PET-OMat-S (machine-learned potential) run on PbGe3Si2N8 (R-3m, No. 166) finished: shear modulus (Hill average) = 151.8 GPa, Young's modulus (Hill average) = 365.2 GPa, elastic constant C11 = 441.8 GPa, elastic constant C12 = 105.9 GPa, elastic constant C13 = 80.25 GPa, elastic constant C33 = 427.6 GPa
optB88-vdW run on Bi2S2BrI (Pmm2, No. 25) (remark: doubtful: it relaxed to a cell whose proportions differ from the given one's by over 8%) finished: hole mass (harmonic mean over directions) = 0.519 m_e
SevenNet-0 (machine-learned potential) run on Rb4OSe (P4/mmm, No. 123) (remark: without LO-TO splitting) finished: highest zone-center phonon = 150 cm⁻¹
SevenNet-0 (machine-learned potential) run on B19 IrW (Pmma, No. 51), biaxially strained by -0.75% in the (010) plane (remark: without LO-TO splitting) finished: highest zone-center phonon = 160 cm⁻¹
TASK run on Al2GaInSb4 (P-4m2, No. 115), under 1 GPa finished: computed smallest direct gap = 1.345 eV
DFT (LDA) run on MnZn3Se4 (P-43m) finished: electron effective mass = 1.20 electron masses
DFT-PBEsol run on Ni2B (I4/mcm, No. 140), uniaxial strain ε = -2.4% along [001] (remark: without LO-TO splitting) finished: highest zone-center phonon = 498 cm⁻¹
optB86b-vdW run on NbTaHf2Ge2 (P-4m2, No. 115) finished: density of states within about 0.2 eV of the Fermi level = 0.376 states/eV per atom